Computed values

DFT (PBEsol) predicts that Mg2ZnCd3Se4Te2 (Cm) has a hole mass (harmonic mean over directions) of 0.293 m_e, a shear modulus (Hill average) of 15.34 GPa, a Young's modulus (Hill average) of 41.50 GPa, a highest zone-centre vibration of the computed cell of 304.9 cm⁻¹, an energy of mixing from MgZn2Se2Te and MgCd2Se2Te in the P3m1 structure of 6.491 meV/atom and a Poisson's ratio (Hill average) of 0.352.
DFT (PBEsol) gives P2Se5 (Fdd2) (remark: doubtful) a hole mass (harmonic mean over directions) of 1.580 m_e.
DFT (PBEsol) predicts that monoclinic NaPS2 (C2/c, monoclinic) has a hole mass (harmonic mean over directions) of 1.265 m_e.
N12 gives Cs6OTe2 (Fm-3m) a hole mass (harmonic mean over directions) of 0.590 m_e.
r2SCAN meta-GGA gives rhombohedral Mg2Cd3Se3Te2 (R3m, rhombohedral) a hole mass (harmonic mean over directions) of 0.353 m_e.
r2SCAN meta-GGA gives trigonal Li6AsP (P-3m1, trigonal) (SL with (m, n) = (2, 2)) a hole mass (harmonic mean over directions) of 0.579 m_e.
DFT-LDA gives rhombohedral Sc2As2STe5 (R3m, rhombohedral) a hole mass (harmonic mean over directions) of 0.285 m_e.
DFT (PBEsol) gives tetragonal ZnCdAt4 (I-4, tetragonal) (SL with (m, n) = (1, 1)) a hole mass (harmonic mean over directions) of 0.391 m_e, a shear modulus (Hill average) of 5.55 GPa, a Young's modulus (Hill average) of 14.00 GPa, a highest zone-centre vibration of the computed cell of 159.5 cm⁻¹, a Poisson's ratio (Hill average) of 0.262 and a longitudinal speed of sound in a polycrystal of 1.584 km/s.